## InGaZnO4 (amorphous, low density, 5.24 g/cm³), O atom (bonded to 2 In, 1 Ga and 1 Zn at 1.90 to 2.35 Å), no defects, quench #7
LAK on r²SCAN geometries results
remark: such values missed their lab check; a learned potential made the glass
nuclear quadrupole coupling constant C_Q of ¹⁷O: 4.49 MHz